Computed values

We ran CCSD(T)//ωB97X-D3(BJ) on gaseous RuI3 (name: ruthenium triiodide) (remark: not checked against measurements; probably a little low, as the bonds to iodine come out too short) and found that its electron affinity (vertical) is 3.08 eV and its vertical detachment energy of the anion is 3.92 eV.
We ran B2GP-PLYP-D3(BJ)//ωB97X-D3(BJ) on gaseous IrF2 (name: iridium difluoride) (remark: not checked against measurements; includes a large, rough spin-orbit shift) and found that its electron affinity (vertical) is 2.66 eV and its vertical detachment energy of the anion is 2.81 eV.
We ran PBE0-D3(BJ)//ωB97X-D3(BJ) on gaseous RuO3 (name: ruthenium trioxide) (remark: not checked against measurements) and found that its electron affinity (vertical) is 2.78 eV and its electron affinity E(optimized neutral) − E(optimized anion) is 3.14 eV.
When gaseous AsOI2 (name: diiodooxoarsenic) is calculated with B2GP-PLYP-D3(BJ)//ωB97X-D3(BJ) (remark: not checked against measurements; probably a little low, as the bonds to iodine come out too short), the electron affinity (vertical) is 3.56 eV and the vertical detachment energy of the anion is 4.41 eV.
When gaseous HfCp (name: (cyclopentadienyl)hafnium) is calculated with ωB97M-V//ωB97X-D3(BJ) (remark: not checked against measurements), the electron affinity (vertical) is 0.13 eV.
We ran B2GP-PLYP-D3(BJ)//ωB97X-D3(BJ) on gaseous GeHI3 (name: triiodogermane) (remark: not checked against measurements; probably a little low, as the bonds to iodine come out too short) and found that its electron affinity (vertical) is 1.03 eV and its vertical detachment energy of the anion is 2.76 eV.
When gaseous BaI (name: barium monoiodide) is calculated with r2SCAN-D4//ωB97X-D3(BJ) (remark: not checked against measurements; the neutral has a lower form; probably a little low, as the bonds to iodine come out too short), the electron affinity (vertical) is 0.81 eV.
When gaseous GaF2I (name: difluoroiodogallium) is calculated with ωB97M-V//ωB97X-D3(BJ) (remark: not checked against measurements; probably a little low, as the bonds to iodine come out too short), the electron affinity (vertical) is 0.65 eV and the vertical detachment energy of the anion is 3.12 eV.
When gaseous Fe(CO)2 (name: dicarbonyliron) is calculated with r2SCAN-D4//ωB97X-D3(BJ) (remark: not checked against measurements; the double hybrid and the other functionals disagree), the electron affinity (vertical) is 1.04 eV.
We ran B2GP-PLYP-D3(BJ)//ωB97X-D3(BJ) on gaseous OsO3F2 (name: difluorotrioxoosmium) (remark: not checked against measurements; spin-contaminated) and found that its electron affinity (vertical) is 2.93 eV and its electron affinity E(optimized neutral) − E(optimized anion) is 3.13 eV.
We ran ωB97M-V//ωB97X-D3(BJ) on gaseous Ge(O)H2 (name: dihydridooxogermanium) (remark: not checked against measurements) and found that its electron affinity (vertical) is 0.46 eV, its electron affinity E(optimized neutral) − E(optimized anion) is 1.08 eV and its vertical detachment energy of the anion is 1.93 eV.
When gaseous TiCl3I (name: trichloroiodotitanium) is calculated with r2SCAN-D4//ωB97X-D3(BJ) (remark: not checked against measurements; probably a little low, as the bonds to iodine come out too short), the electron affinity (vertical) is 2.04 eV and the vertical detachment energy of the anion is 2.79 eV.
When gaseous Zr(NH2)(NMe2) (name: amido(dimethylamido)zirconium) is calculated with B2GP-PLYP-D3(BJ)//ωB97X-D3(BJ) (remark: not checked against measurements; a ground state's spin is unsure; spin-contaminated), the electron affinity (vertical) is 0.29 eV and the electron affinity E(optimized neutral) − E(optimized anion) is 0.44 eV.
When gaseous CoCp2 (name: bis(cyclopentadienyl)cobalt) is calculated with PBE0-D3(BJ)//ωB97X-D3(BJ) (remark: not checked against measurements; a ground state's spin is unsure), the electron affinity (vertical) is 0.32 eV and the electron affinity E(optimized neutral) − E(optimized anion) is 0.76 eV.
When gaseous TiClBr3 (name: tribromochlorotitanium) is calculated with ωB97M-V//ωB97X-D3(BJ) (remark: not checked against measurements; unsure, as CCSD(T) disagrees), the electron affinity (vertical) is 2.71 eV, the electron affinity E(optimized neutral) − E(optimized anion) is 3.25 eV and the vertical detachment energy of the anion is 3.63 eV.
When gaseous SiBr4 (name: silicon tetrabromide) is calculated with B2GP-PLYP-D3(BJ)//ωB97X-D3(BJ) (remark: not checked against measurements), the electron affinity (vertical) is 0.07 eV, the electron affinity E(optimized neutral) − E(optimized anion) is 1.16 eV and the vertical detachment energy of the anion is 2.83 eV.
When gaseous IrHCl (name: chlorohydridoiridium) is calculated with PBE0-D3(BJ)//ωB97X-D3(BJ) (remark: not checked against measurements; not a one-electron transition, so may not be a spectrum's first strong band), the electron affinity (vertical) is 1.67 eV.
We ran CCSD(T)//ωB97X-D3(BJ) on gaseous SiI2 (name: diiodosilylene) (remark: not checked against measurements) and found that its electron affinity (vertical) is 1.49 eV, its electron affinity E(optimized neutral) − E(optimized anion) is 1.78 eV and its vertical detachment energy of the anion is 1.84 eV.
When gaseous Co(MeCp)(CO) (name: carbonyl(methylcyclopentadienyl)cobalt) is calculated with ωB97M-V//ωB97X-D3(BJ) (remark: not checked against measurements; the double hybrid and the other functionals disagree; spin-contaminated; an electronic state is unsure), the electron affinity (vertical) is 0.34 eV.
We ran ωB97M-V//ωB97X-D3(BJ) on gaseous AsOI (name: iodooxoarsenic) (remark: not checked against measurements; probably a little low, as the bonds to iodine come out too short) and found that its electron affinity (vertical) is 1.70 eV and its vertical detachment energy of the anion is 2.16 eV.
When gaseous LuI3 (name: lutetium triiodide) is calculated with ωB97M-V//ωB97X-D3(BJ) (remark: not checked against measurements; probably a little low, as the bonds to iodine come out too short), the electron affinity (vertical) is 1.52 eV and the vertical detachment energy of the anion is 1.76 eV.
We ran r2SCAN-D4//ωB97X-D3(BJ) on gaseous RuI2(CO)4 (name: tetracarbonyldiiodoruthenium) (remark: not checked against measurements; probably a little low, as the bonds to iodine come out too short) and found that its electron affinity (vertical) is 1.16 eV and its VDE (anion optimizes to a loose complex of fragments) is 3.09 eV.
When gaseous CrI3 (name: chromium triiodide) is calculated with r2SCAN-D4//ωB97X-D3(BJ) (remark: not checked against measurements; probably a little low, as the bonds to iodine come out too short), the electron affinity (vertical) is 3.14 eV and the vertical detachment energy of the anion is 3.75 eV.
When gaseous Br2 (name: bromine) is calculated with PBE0-D3(BJ)//ωB97X-D3(BJ) (remark: not checked against measurements), the electron affinity (vertical) is 1.44 eV, the electron affinity E(optimized neutral) − E(optimized anion) is 2.67 eV and the vertical detachment energy of the anion is 3.80 eV.